DFT results

Crystal	System	Functional	Zero-point energy [eV]
gaseous Ta(NtBu)(NMe2)⁺	doublet, cation of: (tert-butylimido)(dimethylamido)tantalum	ωB97X-D3(BJ)	5.724